Calculated properties

Task: estimate the DFT-HSE06 result for a complex of a substitutional Sc impurity at the Hf site and a substitutional Ti impurity at the Hf site in polar orthorhombic HfO$_{2}$ (space group Pca2$_{1}$) (remark: some electrons of Sc_Hf–Ti_Hf(-6) may be the host's own; Sc_Hf–Ti_Hf(-6) may not be converged; shallow levels aren't counted).
Answer: most negative stable charge state -6 e

Task: estimate the DFT-HSE06 result for Cl on O's site next to Ga on Zr's site in monoclinic ZrO2 (space group P21/c) (remark: shallow levels aren't counted).
Answer: most negative stable charge state -2 e